Computed values

Compound, Space group, System, Functional, Remark, Result
Cu, Fm-3m, "C-P pair (interstitial C and P on Cu's site), 108-site supercell, 1.75 Å apart, sharing no host neighbours, C beside 4 Cu", r²SCAN, -, displacement of P off the lattice site 0.53 Å
"initially bare Ag(100), after adsorbing 9.0 Br per nm²", -, 1.33 nm² cell, r2SCAN+rVV10, "a rebuilt layer, which a real surface needn't reach", "mean Bader charge (added Br bonded to 4 Ag, with at least one of those over 0.6 Å above it) -0.45 e; mean Br-Ag bond length (added Br bonded to 4 Ag, with at least one of those over 0.6 Å above it) 2.827 Å"
Mg/Zr co-substituted wurtzite AlN with cation-site fractions of 16.7% Mg and 16.7% Zr, -, "(0001) film at +1% biaxial strain, one quasi-random Al32Mg8Zr8N48 cell", PBEsol, not checked against measurements, static permittivity perpendicular to c (at fixed strain) 10.16; static permittivity along c (at fixed strain) 14.56
O vacancy in the interfacial region of orthorhombic Hf0.5Zr0.5O2(100) on amorphous Al2O3, -, "0.7 Å into the amorphous Al2O3 from interface 1, total charge +1, reaction: H in the O vacancy → the vacancy + H on a nearby anion", HSE06 + transition-state theory with a kT/h prefactor, one path at one site in one model; not checked against measurements, log10 of the zero-point-corrected forward rate per second (at 125 °C) -31.0; log10 of the zero-point-corrected forward rate per second (at 400 °C) -12.8; log10 of the zero-point-corrected reverse rate per second (at 125 °C) 9.8; log10 of the zero-point-corrected reverse rate per second (at 400 °C) 11.3
otherwise uncovered germanium (001) surface with 2×1 periodicity, -, "reaction PH2* → PH* + H* (decomposition of an adsorbed fragment; the group's H moves to a surface Ge atom that is two bonds from its site, and its P atom bonds to a surface Ge atom that is two bonds from its site) at the two atoms of one dimer (Ge-PH2 and Ge-H), 2.56 nm² cell", r2SCAN+rVV10, this method missed its lab check on barriers; a bare dimer is flat rather than buckled in some state; a spin crossing wasn't calculated, activation barrier 1.21 eV; reverse barrier 0.78 eV
"isolated Fe atom on defective free-standing ML GaS (one V_S, upper face)", -, -, RPBE on r2SCAN+rVV10 geometries, not checked against measurements; leaving the opening costs more, barrier to pass through the sheet from its deepest site 2.85 eV
the gas-phase ion-pair formation e⁻ + SeHCl → SeH⁺ + Cl⁻ + e⁻, -, -, CCSD(T)//ωB97X-D3(BJ), not checked against measurements, thermochemical threshold energy at 0 K 8.68 eV
gaseous Se(CF3)⁺, -, "triplet, cation of: (trifluoromethyl)selenium", ωB97X-D3(BJ), -, zero-point energy 0.386 eV; lowest harmonic wavenumber 222 cm-1; highest harmonic wavenumber 1321 cm-1
Sr-doped polar orthorhombic HfO2 (Pca2₁) with Sr on 3.12% of cation sites and charge-compensating vacancies on 1.56% of O sites, -, "(001) film at 0% biaxial strain, one quasi-random Hf31SrO63 cell, single domain, axis 1 the long one and 3 along the polarization as counted from fluorite", LDA, not checked against measurements, piezoelectric constant e33 -1.46 C/m²; piezoelectric constant e31 -1.16 C/m²; piezoelectric constant e32 -1.45 C/m²; piezoelectric constant e15 -0.15 C/m²; piezoelectric constant e24 0.63 C/m²
dissociative attachment process e + LaBr2(NH2) → Br⁻ + LaBr(NH2) in the gas phase, -, -, ωB97M-V//ωB97X-D3(BJ), not checked against measurements, thermochemical threshold energy at 0 K 1.55 eV
"loss of one I atom from adsorbed SiFI3 to the surface, forming SiFI2* and I*, on Si-terminated NbSi2(10-12)", -, -, rev-vdW-DF2, not checked against measurements, reaction energy (each species adsorbed separately) -1.64 eV
wurtzite Al0.67Sc0.33N with Ti on 2.08% of the cation sites and C on 2.08% of the anion sites, -, "stress-free, one quasi-random Al31Sc16TiCN47 cell, lowest unconstrained path found for polarization reversal in 48 formula units", HSE06 on r2SCAN+rVV10 geometries, -, calculated band gap (at the transition state) 3.80 eV
gaseous Mn(MeCp)(CO)2, -, name: dicarbonyl(methylcyclopentadienyl)manganese, ωB97M-V//ωB97X-D3(BJ), -, Mn 3d share of the extra electron's orbital in the relaxed anion 38 %; C 2p share of the extra electron's orbital in the relaxed anion 38 %; O 2p share of the extra electron's orbital in the relaxed anion 21 %; root-mean-square radius of the extra electron's orbital in the relaxed anion 1.8 Å
CH3CH2CH2CH3 adsorbed on Al/Ni-terminated NiAl(110), -, -, rev-vdW-DF2, this method missed its lab check on binding energies, harmonic free energy of adsorption at 10 Pa (200 °C) 0.76 eV; harmonic free energy of adsorption at 10 Pa (300 °C) 0.98 eV; harmonic free energy of adsorption at 10 Pa (400 °C) 1.20 eV
regular O atom near the a-Al2O3/a-In3GaZn2O8 interface, -, "0.4 Å into the amorphous Al2O3 from interface 2, total charge +1, reaction: O-H → H on another O, sought towards the channel's middle", r²SCAN, one path at one site in one model; not checked against measurements, forward barrier 0.51 eV; reverse barrier 1.09 eV; reaction energy (final less initial state) -0.59 eV
O-deficient site (V_O) with added N close to the a-Al2O3/a-InGaZn4O7 interface, -, 0.2 Å into the amorphous Al2O3 from interface 1, HSE06, one site in one model; a nearby site is lower; a lower state of another sort isn't counted; a lower structure may be missing; includes a wider rearrangement of the stack; not checked against measurements, binding energy (positive if bound) relative to a free N atom (charge +2 before and after) 2.22 eV; binding energy (positive if bound) relative to a free N atom (Fermi level at the VBM of amorphous InGaZn4O7) 2.88 eV; binding energy (positive if bound) relative to a free N atom (Fermi level at mid-gap of amorphous InGaZn4O7) 2.22 eV